Simulation summary

Cu3Ni (space group Pm-3m, No. 221)
functional: MACE-MPA-0 (machine-learned potential)
volume: 11.7 Å³ per atom